At the DD-PBE0 on HSE06 geometries level, Ta substituting for Zr adjacent to Ga substituting for Zr (Ta_{Zr}–Ga_{Zr}) in m-ZrO2 (charge +1, spin 1/2, about C1 symmetry, nucleus: O with 3 Zr at 2.04 to 2.19 Å, 2.74 Å from the atom with the most spin) (remark: a lower, rearranged state exists; the sign means little, as η is near 1) shows an e²qQ/h for ¹⁷O of 1.25 MHz.
At the r2SCAN on HSE06 geometries level, a N-on-O antisite defect adjacent to Al substituting for Si (N_{O}–Al_{Si}) in sinoite (Si2N2O) (charge 0, spin 1, about C1 symmetry, nucleus: O with 2 Si at 1.62 to 1.63 Å, 5.16 Å from the atom with the most spin) shows an e²qQ/h for ¹⁷O of -5.03 MHz and a spin density integrated over the atom's Voronoi cell of 0.003 electrons.
According to r2SCAN on HSE06 geometries, Cu substituting for Y (Cu_{Y}) in cubic Y2O3 (charge +1, spin 1/2, on the Y site with 6 O at a mean 2.28 Å, about C1 symmetry, nucleus: O with 1 Cu at 1.91 Å and 3 Y at 2.35 to 2.74 Å, 3.05 Å from the atom with the most spin) has an e²qQ/h for ¹⁷O of -7.43 MHz and a spin density integrated over the atom's Voronoi cell of 0.046 electrons.
According to r2SCAN on HSE06 geometries, Ta substituting for Hf adjacent to Sc substituting for Hf (Ta_{Hf}–Sc_{Hf}) in monoclinic HfO2 [P2_1/c, No. 14] (charge -1, spin 1/2, about C1 symmetry, nucleus: O with 3 Hf at 2.13 to 2.25 Å and 1 Ta at 2.18 Å, 2.18 Å from the atom with the most spin) (remark: the sign means little, as η is near 1) has an e²qQ/h for ¹⁷O of 1.03 MHz.
At the r2SCAN on HSE06 geometries level, Al on Si's site next to Sn on Si's site in α-quartz SiO2 [P3221] (charge +1, spin 1, about C1 symmetry, nucleus: O with 1 Si at 1.60 Å and 1 Al at 1.67 Å, 2.74 Å from the atom with the most spin) (remark: HSE06, which gave the structure, may spread the hole too far) shows an e²qQ/h for ¹⁷O of -2.44 MHz and a spin density integrated over the atom's Voronoi cell of 0.144 electrons.
At the r2SCAN on HSE06 geometries level, Cd substituting for Al (Cd_{Al}) in α-Al2O3 (charge 0, spin 1/2, about C1 symmetry, nucleus: O with 3 Al at 1.83 to 1.97 Å and 1 Cd at 2.03 Å, 4.11 Å from the atom with the most spin) shows an e²qQ/h for ¹⁷O of -4.09 MHz and a spin density integrated over the atom's Voronoi cell of 0.209 electrons.
At the r2SCAN on HSE06 geometries level, Y substituting for Zr adjacent to Al substituting for Zr (Y_{Zr}–Al_{Zr}) in ordered Hf0.5Zr0.5O2 [Pc, No. 7] (polar orthorhombic phase, Hf and Zr in alternate (001) planes, charge -1, spin 1/2, about C1 symmetry, nucleus: O with 1 Al at 1.91 Å, 1 Hf at 2.30 Å and 1 Y at 2.58 Å, with the most spin) (remark: this charge is never the stable one) shows an e²qQ/h for ¹⁷O of -10.8 MHz and a spin density integrated over the atom's Voronoi cell of 0.679 electrons.
According to r2SCAN on HSE06 geometries, In substituting for Ga adjacent to Be substituting for Ga (In_{Ga}–Be_{Ga}) in β-Ga2O3 [C2/m, No. 12] (charge 0, spin 1/2, on the Ga site with 4 O at a mean 1.84 Å and the Ga site with 6 O at a mean 2.00 Å, about C1 symmetry, nucleus: O with 3 Ga at 1.83 to 1.95 Å, 2.96 Å from the atom with the most spin) has an e²qQ/h for ¹⁷O of 4.86 MHz and a spin density integrated over the atom's Voronoi cell of 0.027 electrons.
According to r2SCAN on HSE06 geometries, Al on Ge's site next to Hf on Ge's site in α-quartz GeO2 [P3121] (charge 0, spin 1/2, about C1 symmetry, nucleus: O with 1 Al at 1.81 Å and 1 Hf at 2.03 Å, with the most spin) (remark: HSE06, which gave the structure, may spread the hole too far) has an e²qQ/h for ¹⁷O of -10.7 MHz and a spin density integrated over the atom's Voronoi cell of 0.621 electrons.
At the HSE06 level, Si on Hf's site next to Ti on Hf's site in HfSiO4 [I41/amd] (charge +1, spin 1/2, about C1 symmetry, nucleus: O with 1 Si at 1.64 Å and 2 Hf at 2.14 to 2.24 Å, 2.54 Å from the atom with the most spin) (remark: the sign means little, as η is near 1) shows an e²qQ/h for ¹⁷O of -2.22 MHz and a ηQ of 0.96.
According to r2SCAN on HSE06 geometries, interstitial F adjacent to Hf substituting for In (F_{i}–Hf_{In}) in cubic In2O3 (charge +1, spin 1/2, on the In site with 6 O at a mean 2.19 Å, about C1 symmetry, nucleus: O with 1 Hf at 2.15 Å and 3 In at 2.19 to 2.22 Å, 2.58 Å from the atom with the most spin) (remark: a lower, rearranged state exists) has an e²qQ/h for ¹⁷O of -1.00 MHz and a spin density integrated over the atom's Voronoi cell of 0.048 electrons.
According to PBEsol on HSE06 geometries, S on O's site in wurtzite ZnO [P63mc] (charge +1, spin 1/2, about C1 symmetry, nucleus: O with 4 Zn at 1.96 to 1.98 Å, 3.24 Å from the atom with the most spin) (remark: this charge is never the stable one; not fully relaxed; probably depends on the cell's size; sensitive to the k-mesh) has an e²qQ/h for ¹⁷O of -1.12 MHz and a spin density integrated over the atom's Voronoi cell of 0.017 electrons.